| formula | symmetry | system | functional | remark | result |
|---|---|---|---|---|---|
| bilayer of α-In2Se3-type In2S3 (fourfold side up) on α-In2Se3-type In2S3 (fourfold side down) in AbBcA BcAaB stacking | - | stacking order: bottom → top, anions: uppercase | optB86b-vdW | not checked against measurements; sensitive to the choice of valence shells | vertical distance between the nearest atomic planes of adjacent layers 2.856 Å |
| a-InGaZnO4 at a low density of 5.53 g/cm³ | - | O atom (bonded to 2 In and 1 Zn; to 3 In and 1 Zn without the defect; 2.66 Å from the defect) at an O vacancy holding one H (charge +1; as H on metal; the missing O was bonded to 4 In; nearest metals In at 2.2 Å, In at 2.3 Å, In at 2.5 Å, In at 2.5 Å and Ga at 3.5 Å) | DFT-r2SCAN | such values missed their lab check; a learned potential made the glass | ¹⁷O NMR quadrupolar coupling parameter C_Q 4.61 MHz; quadrupolar asymmetry 0.55 |
| pseudomorphic Si0.5Ge0.5(001)-2×1 on the Si lattice (−2.0% strain), with co-adsorbed H on sites surrounding the reaction site | - | reaction Ge2H6(g) → GeH3* + GeH3* (dissociative adsorption; GeH3 goes to the Si atom and GeH3 to the Ge atom) at the two atoms of one dimer (bare Si and bare Ge), surface cell area 2.36 nm² | transition-state theory on r2SCAN+rVV10 | this method missed its lab check on barriers; a lower path may exist; one random arrangement of the alloy | log10(rate/s⁻¹) per free site from the gas at 1 Torr, 400 °C -0.2; log10(rate/s⁻¹) per free site from the gas at 1 Torr, 600 °C 0.3; log10(rate/s⁻¹) per free site from the gas at 1 Torr, 800 °C 0.7; log10(rate/s⁻¹) per free site from the gas at 1 Torr, 1000 °C 0.9; lg(k/s⁻¹), adsorbed state → TS, at 400 °C 6.7; lg(k/s⁻¹), adsorbed state → TS, at 600 °C 8.0 |
| 4H-SiC | - | F-vacancy pair (F(C)–Vac(C)), 4H polytype, charge 0, spin 1/2, on the quasi-cubic site of C and the quasi-cubic site of C, about C1 symmetry, nucleus: Si with 3 C at 1.83 to 1.86 Å, with the most spin | DFT-HSE06 | the isotropic part lacks core polarization | ²⁹Si isotropic hyperfine coupling constant -312 MHz; silicon-29 dipolar hyperfine coupling constant (A∥ − A_iso)/2 -61.1 MHz |
| hexagonal La2O3 | P-3m1 | interstitial Ti (Ti(i)) | r2SCAN with HSE06 band edges | a lower state may be missing; less sure for a partly filled d or f shell; r2SCAN misplaces the host's 4f levels; the host's gap may be too narrow | double donor level (1+/2+) above E_v 3.79 eV; double donor level (1+/2+) below E_c 1.49 eV |
| cubic diamond (C) | - | As-Mg pair (As(C)–Mg(C)), charge-state-specific ground-state geometry | DD-r2SCAN | - | minimum eigenvalue of the elastic dipole tensor P(q = +1), electron chemical potential at the VBM (positive for a defect that expands the host) 16.0 eV; second-largest principal value of the elastic dipole tensor P_ij at q = +1 with the Fermi level at the valence band edge (positive sign for expansion) 67.3 eV; maximum eigenvalue of the elastic dipole tensor P_ij for q = +1 and E_F = E_VBM (positive = expansive) 67.3 eV |
| Al | Fm-3m | Ru on Al's site next to a vacancy of Al, in the lowest form on its migration path | RPBE | a rival form or path lies close; the same calculation in PBEsol missed its lab check | minimum principal component of the elastic dipole tensor (positive = expansive) -7.6 eV; intermediate principal elastic dipole component (sign convention: positive = expansive) -7.6 eV; highest principal component of the elastic dipole tensor, P_max (positive for expansion of the host) -6.5 eV |
| bond scission of adsorbed CHCH2OH that gives CCH2OH* and H* on iridium (111) | - | - | RPBE//rev-vdW-DF2 | - | forward barrier E_a,fwd, referenced to the adsorbed reactant 0.28 eV |
| clean (0001) facet of Ru | - | reaction HfCp(NMe2)3 → C11H22HfN3* + H* (by C-H scission; HfCp(NMe2)3 = (cyclopentadienyl)tris(dimethylamido)hafnium) at a full inhibitor layer of trichloro(propyl)silane (bound by Si(nPr)Cl3 → SiC3H7Cl* + 2 Cl*; 1.3 per nm²), less one molecule per cell,, at a gas pressure of 10 Pa, in a 1.57 nm² simulation cell | transition-state theory on r2SCAN+rVV10 | not checked against measurements; the inhibitors move aside, over an unknown barrier; with estimated vibrations | Arrhenius activation energy of the reaction from the adsorbed state at 250 °C 0.40 eV; log10 of the prefactor of the reaction from the adsorbed state in s⁻¹ at 250 °C 13.1; log10 of the surface reaction rate constant relative to the adsorbed state, k in s⁻¹, T = 250 °C 9.3; log10 of the back-reaction rate constant in s⁻¹ at 250 °C 3.9; log10 of the reactive sticking coefficient at 250 °C 0.0 |
| S on the Sc site at the coincidence interface between Al3Sc(111) and Ta-terminated TaN(0001) in the WC structure | - | solute occupying an Sc site 0.6 Å from the interface plane, one per 0.87 nm², surface cells matched 1:4, rotated by 0°, TaN strained -1.6% and -1.6% | DFT-r2SCAN | not checked against measurements; an idealized interface, with no sites tried inside the TaN | segregation energy from substitutional solution in the Al3Sc bulk (negative when the solute is bound) -1.47 eV |
| clean (100) surface of silicon with p(2×2) ordering of buckled dimers | - | surface Si atom (bonded to 3 Si, and to I of the adsorbate; 0.4 Å below the adsorbate-free surface's top heavy atom; one of 2 alike) beside reacted SiH2I2 (split into H2ISi (on Si) and I (on Si)), adsorbed at a surface density of 0.85 × 10¹⁴ per cm² | r2SCAN ΔSCF on r2SCAN+rVV10 geometries | its lab check passed, but had no case like this; other products may be lower | Si 2p3/2 core ionization energy (relative to the vacuum level of the surface with no adsorbate, calibrated using one experimental peak) 104.94 eV; Si 2p3/2 CLS relative to the substrate component 0.70 eV; Si 2p3/2 CLS in the initial-state approximation, relative to the substrate peak 0.61 eV; relaxation contribution to the Si 2p3/2 chemical shift with respect to the substrate peak 0.09 eV |
| ionization of [Ir(OH)4(H2O)2] in water to its conjugate base [Ir(OH)5(H2O)]⁻ and H⁺ | - | - | PBE0-D3(BJ)/SMD//B3LYP-D4 with 12 explicit outer waters | the same calculation in ωB97M-V/SMD missed its lab check; the method's mean absolute error on like measurements is 2.2 log units | pK_a at 25 °C 5.2 |